r²SCAN+rVV10 predicts that ZnAlSn2As4 (I-42m) has a states at Fermi level with spin-orbit coupling of 0.31 per eV per atom.
r²SCAN predicts that MnSb (Pmma, #51) has a states at Fermi level with spin-orbit coupling of 0.47 per eV per atom.
r²SCAN predicts that Pd2Pt5Sb (Pbam) has a states at Fermi level with spin-orbit coupling of 0.76 per eV per atom.
r²SCAN predicts that AuSnF (C2, #5) has a states at Fermi level with spin-orbit coupling of 0.20 per eV per atom.
r²SCAN gives Y8IrAg2 (C2/m) a states at Fermi level with spin-orbit coupling of 0.64 per eV per atom.
r²SCAN gives Rh3PdSb2 (Pmc21) a states at Fermi level with spin-orbit coupling of 0.30 per eV per atom.
r²SCAN gives La12Co5Sn (Immm) a states at Fermi level with spin-orbit coupling of 0.67 per eV per atom.
r²SCAN gives Ba2LaThO6 (P21/c, #14) a states at Fermi level with spin-orbit coupling of 0.43 per eV per atom.
r²SCAN predicts that V2Ir3Pt3 (Pm, #6) has a states at Fermi level with spin-orbit coupling of 0.73 per eV per atom and a cohesive energy with spin-orbit coupling of 5.95 eV/atom.
r²SCAN+rVV10 predicts that Y2SnTe (I41/amd, #141) has a states at Fermi level with spin-orbit coupling of 0.15 per eV per atom.
r²SCAN predicts that Ti2V2W3 (R-3m, #166) has a states at Fermi level with spin-orbit coupling of 0.91 per eV per atom and a cohesive energy with spin-orbit coupling of 5.94 eV/atom.
r²SCAN gives Zr5FeAu2 (Pbam, #55) a states at Fermi level with spin-orbit coupling of 0.82 per eV per atom.
r²SCAN gives Ni5Pt (C2/m, #12) a states at Fermi level with spin-orbit coupling of 0.92 per eV per atom and a cohesive energy with spin-orbit coupling of 4.71 eV/atom.
r²SCAN+U gives BiFeTaO6 (P42nm) a states at Fermi level with spin-orbit coupling of 0.07 per eV per atom.
r²SCAN gives GaIr2O6 (P321) a states at Fermi level with spin-orbit coupling of 0.48 per eV per atom.
r²SCAN gives Ca2Pt4ZnGa3 (P-4m2, #115) a states at Fermi level with spin-orbit coupling of 0.36 per eV per atom.
r²SCAN+rVV10 predicts that Ba3Ce2PaP6 (C2/m, #12) has a states at Fermi level with spin-orbit coupling of 0.89 per eV per atom.
r²SCAN+rVV10 predicts that Pa2CI2 (P-3m1) has a states at Fermi level with spin-orbit coupling of 0.75 per eV per atom.
r²SCAN gives W6Mo2Cr (Fmmm, #69) a states at Fermi level with spin-orbit coupling of 0.45 per eV per atom.
r²SCAN gives La3PdSn3Ge2 (P-62m, #189) a states at Fermi level with spin-orbit coupling of 0.48 per eV per atom.
r²SCAN gives Sr2Zn3In4Sn (P-4m2, #115) a states at Fermi level with spin-orbit coupling of 0.25 per eV per atom.
r²SCAN gives YPt3Si (I4mm, #107) a states at Fermi level with spin-orbit coupling of 0.47 per eV per atom and a cohesive energy with spin-orbit coupling of 5.97 eV/atom.
r²SCAN gives Ra2CrH6 (Fm-3m) a states at Fermi level with spin-orbit coupling of 0.31 per eV per atom.
r²SCAN predicts that Y2ScIr4Ga3 (P-4m2) has a states at Fermi level with spin-orbit coupling of 0.52 per eV per atom.
r²SCAN gives Ca2Au3Ga (Cm, #8) a states at Fermi level with spin-orbit coupling of 0.53 per eV per atom.
r²SCAN gives CaZrPt2 (P4/mmm) a states at Fermi level with spin-orbit coupling of 0.59 per eV per atom and a cohesive energy with spin-orbit coupling of 5.52 eV/atom.
r²SCAN predicts that Mg2Pd3Pt3 (Pmmm, #47) has a states at Fermi level with spin-orbit coupling of 1.00 per eV per atom.
r²SCAN gives AgRuSbO6 (C2/c, #15) a states at Fermi level with spin-orbit coupling of 0.02 per eV per atom.
r²SCAN predicts that HfNiPtIn (F-43m, #216) has a states at Fermi level with spin-orbit coupling of 0.58 per eV per atom.
r²SCAN+rVV10 gives Cs2Tl2Sb (C2/c, #15) a states at Fermi level with spin-orbit coupling of 0.17 per eV per atom.
r²SCAN+rVV10 gives C20H28AuS6 (P-1, #2) a states at Fermi level with spin-orbit coupling of 0.06 per eV per atom.
r²SCAN predicts that Sr2Pd2Sn (C2/c, #15) has a states at Fermi level with spin-orbit coupling of 0.64 per eV per atom.